At the LAK on r²SCAN geometries level, an O atom (bonded to 2 Ga and 2 Zn; to 1 Ga and 2 Zn without the defect; 3.53 Å from the defect) at an O vacancy (charge 0; the missing O was bonded to 2 Ga and 2 Zn; nearest metals Ga at 1.4 Å, Zn at 1.6 Å, Zn at 2.3 Å, Ga at 2.4 Å and Zn at 3.5 Å) in glassy InGaZnO4 (remark: such values missed their lab check; a learned potential made the glass) shows a NQCC C_Q for ¹⁷O of -2.92 MHz.
According to PBEsol + defect scattering theory, WAl5 (#182) (remark: not checked against measurements; only the initial slope, as a whole at.% may add far less) has a ρ_0 per at.% excess Al (dilute limit, Al_W antisites) of 111 uOhm cm and a ρ_0 per at.% excess W (dilute limit, W_Al antisite, Wyckoff position 2b) of 55.3 uOhm cm.
At the PBEsol + Boltzmann transport with electron-phonon scattering level, rock-salt LaSe (Fm-3m) (remark: the same calculation in r2SCAN missed its lab check on Hall coefficients for a constant mean free path; without dispersion, so weakly bound layers or chains may lie too far apart) shows an ordinary low-field Hall coefficient R_H at 295 K (negative for electrons) of -3.20 ×10⁻¹⁰ m³/C and a phonon-limited μ_H(295 K) of 18 cm² V⁻¹ s⁻¹.
According to RPBE on rescaled r²SCAN geometries, a freestanding 2.26-nm-thick (110)-oriented thin film of Al2Cu (#140) (21 atomic planes, both surfaces truncated at the Al plane 1.35 Å above the next Al plane, current in the [1-1-1] direction at 300 K) (remark: not checked against measurements) has a Sharvin conductance per unit width with E_F shifted by -0.2 eV of 22.6 G₀/nm, a Sharvin conductance per unit width with E_F shifted by -0.1 eV of 22.9 G₀/nm, a Sharvin conductance per unit width with E_F shifted by +0.1 eV of 22.5 G₀/nm and a Sharvin conductance per unit width with E_F shifted by +0.2 eV of 21.3 G₀/nm.
At the rev-vdW-DF2 level, the reaction CFC(O)O* → CC(O)O* + F* on Rh(211) (remark: this method missed its lab check) shows a forward barrier E_a,fwd, referenced to the adsorbed reactant of 0.58 eV.
At the r²SCAN+rVV10 level, the reaction SiH2Cl2(g) → SiHCl2* + H* (dissociative adsorption) at the two atoms of one dimer (bare Si and bare Si) on clean Si(001)-(2×1) surface, ε_xx = ε_yy = −1.5% (lateral cell area of 2.29 nm²) shows a ΔZPE‡ (transition state minus adsorbed state) of -0.02 eV, a zero-point vibrational energy (ZPVE) correction to the TS energy, relative to the separated reactants of -0.01 eV, a ZPE shift of the initial-state adsorption energy (before reaction) of 0.01 eV and a ZPE contribution to the overall reaction energy, from the separated reactants to the product of 0.02 eV.
According to CCSD(T)//PBE0-D3(BJ), the gas-phase reaction Mn(MeCp)(CO)3 + NH3 → Mn(NH2)(CO)3 + MeCpH (remark: not checked against measurements; a large T1 diagnostic) has a reaction enthalpy change, ΔH_rxn (298 K) of 264.0 kJ/mol.
According to ωB97M-V//ωB97X-D3(BJ), dissociative ionization of gas-phase SiCl2(NCO) by electron impact to give SiCl(NCO)⁺ + Cl + 2e⁻ (remark: not checked against measurements) has a minimum energy thermochemically required for the reaction at 0 K of 12.11 eV.
At the rev-vdW-DF2//r²SCAN+rVV10 level, the reaction O-[C3H9Si]* + MoCl5 → O-MoCl4* + [C3H9Si]Cl at a full inhibitor layer of (dimethylamino)trimethylsilane (bound by SiMe3(NMe2) + H* → SiC3H9* + C2H7N; 2.5 per nm²) on disordered RuO2/Ru(0001) with 3.8 OH nm⁻², a stand-in for ruthenium's native oxide (slab cell with a surface area of 1.57 nm²) (remark: not checked against measurements; from a constrained structure, not a true saddle; its electronic state is in doubt; one patch of a glass that a learned potential made; other bonds change too) shows an energy of the transition state with respect to the separated reactants of 1.51 eV and an activation barrier from the adsorbed state of 2.11 eV.
At the rev-vdW-DF2 level, the band of the Ge-H stretch of GeH bonded to three Ge (one mode per cell) at the reacting site before the step Ge-H* + SiMe3(NMe2) → Ge-SiMe3* + HNMe2 on Ge(100)-(2×1):H with one H bonded to each Ge of every dimer (A_cell = 1.3 nm²) shows a harm. freq. of 1965 cm^-1.
According to r²SCAN+rVV10//rev-vdW-DF2, cyclo[CCH2CH2CHCHCH2CH2CH] adsorbed on Ir(111) precovered with 3.9 O per nm² (lateral cell area: 1.03 nm²) (remark: the same calculation in rev-vdW-DF2 missed its lab check on clean surfaces) has a formation energy with CH4(g) and H2(g) as reference states of 7.07 eV and a weakening of adsorption relative to the clean surface (positive if weaker) of 0.25 eV.
According to B2GP-PLYP-D3(BJ)//ωB97X-D3(BJ), the gas-phase dissociative electron attachment e⁻ + n-C4F9 → CF3CF2CF2CF⁻ + F (parent molecule: nonafluorobutyl radical) (remark: not checked against measurements) has a minimum energy thermochemically required for the reaction at 0 K of 2.64 eV.
At the ωB97X-D3(BJ) level, gaseous Ta(NtBu)(NEt2)3⁻ (doublet, anion of: (tert-butylimido)tris(diethylamido)tantalum (TBTDET)) (remark: the ion is at best metastable) shows a shortest center-to-ligand Ta-N distance of 1.825 Å, a maximum Ta–N distance (central atom to ligand) of 2.105 Å, a smallest angle subtended at tantalum by two bonded nitrogen atoms of 89 ° and a largest nitrogen–tantalum–nitrogen bond angle of 127 °.
At the transition-state theory on HSE06-D3(BJ)//r²SCAN+rVV10 level, the etch step (*Ge)(*GeH)(*Si)SiH + HF(g) → (*GeH)(*Si)SiHF + *GeH (HF breaking the Si-Ge back bond) on Si0.5Ge0.5(100)-(2×1), with one H on each dimer atom (at the Si that starts bonded to H at 1.49, Si at 2.36, Ge at 2.40 and Ge at 2.45 Å, whose 2.40 Å bond breaks, 1.22 nm² cell) (remark: r2SCAN+rVV10 missed its lab check on barriers; one random arrangement of the alloy) shows a common logarithm of the rate in s⁻¹ per empty site for crossing the barrier from the gas at 1 Torr and 25 °C of -20.7, a common logarithm of the rate in s⁻¹ per empty site for crossing the barrier from the gas at 1 Torr and 250 °C of -10.4, a common logarithm of the rate in s⁻¹ per empty site for crossing the barrier from the gas at 1 Torr and 600 °C of -4.9, a log10 of the rate constant in s⁻¹ for reaction from the adsorbed state at 25 °C of -14.5 and a log10 of the rate constant in s⁻¹ for reaction from the adsorbed state at 250 °C of -3.2.
According to r2SCAN meta-GGA, a Zn atom (neighbours O at 1.91, 1.91 and 2.02 Å; H at 1.71 Å; nearest metal Zn at 2.83 Å; 1.71 Å from the defect) at interstitial H (charge -1; as H on metal; nearest metals Zn at 1.7 Å, Zn at 1.7 Å, Zn at 2.8 Å, Ga at 2.8 Å and Zn at 3.1 Å) in gallium zinc oxide (amorphous, 1 Ga per 2 Zn) (remark: such values missed their lab check; a learned potential made the glass; usually not the lowest form at this charge) has a ⁶⁷Zn quadrupolar coupling constant C_Q of -21.6 MHz and an EFG tensor asymmetry of 0.43.
According to PBE0-D3(BJ)//ωB97X-D3(BJ), gaseous ZrF4(NHMe2) (name: (dimethylamine)tetrafluorozirconium) (remark: not checked against measurements; the ion is at best metastable) has an anion vertical detachment energy of 1.00 eV.